4H polytype of SiC containing 10^18.25 Al dopant atoms/cm³ after 1300 °C growth in a 10^−1 bar hydrogen ambient with anion share 1 followed by annealing at 1200 °C / VASP (PBEsol) (remark: hydrogen from H2 or its compound with the anion, whichever gives it the lower chemical potential; in holes, at the solubility limit) / log10 doping limit (cm⁻³) 18.94